{"formula": "Mo6SnSe8", "sg": "R-3", "case": "Sb substituting for Sn, 1 in 4", "xc": "MACE-MPA-0 (machine-learned potential)", "substitution energy [eV]": 0.99}
{"formula": "orthorhombic Rb2PdF2Cl2", "sg": "Pmm2, No. 25", "case": "barium replacing rubidium (site 2 of 2), 1/8 substitution", "xc": "PBEsol", "remark": "doubtful: the moment doesn't fit the electron count, so bands are partly filled on this k-mesh", "net spin moment of the cell [μB]": 0.804, "largest spin moment on one atom [μB]": 0.122}
{"formula": "orthorhombic Co6Pd2FeNi", "sg": "Amm2, No. 38", "xc": "EAM (force field)", "transverse speed of sound in a polycrystal [km/s]": 2.361, "elastic Debye temperature [K]": 345.8}
{"formula": "MgCu5", "sg": "P6/mmm", "case": "neutral Mg vacancy, 36-atom cell", "xc": "HSE12s", "density of states within about 0.4 eV of the Fermi level [states/eV per atom]": 0.260}
{"formula": "rhombohedral NiIn2SnO6", "sg": "R3, No. 146", "case": "neutral indium interstitial, 40-atom host supercell", "xc": "BEEF-vdW", "remark": "doubtful: the moment doesn't fit the electron count, so bands are partly filled on this k-mesh", "net spin moment of the cell [μB]": 5.195, "largest spin moment on one atom [μB]": 1.488}
{"formula": "trigonal MgCd2Zn3S6", "sg": "P3m1, No. 156", "case": "neutral magnesium-on-zinc antisite (site 2 of 3), 48-atom cell, chemical potentials of the pure elements", "xc": "PET-OMat-S (machine-learned potential)", "formation energy [eV]": -1.22}
{"formula": "beta-CeZnPO", "case": "neutral phosphorus-site vacancy, 32-atom host supercell", "xc": "r2SCAN", "density of states within about 0.4 eV of the Fermi level [states/eV per atom]": 0.456, "spin polarisation near the Fermi level [%]": 82.95, "net spin moment of the cell [μB]": 7.801, "largest spin moment on one atom [μB]": 0.909}
{"formula": "monoclinic Rb2TiBr4I2 (1 1 0)", "sg": "C2/m, No. 12", "case": "film 12.4 angstroms in thickness", "xc": "LDA", "ionization potential [eV]": 6.05}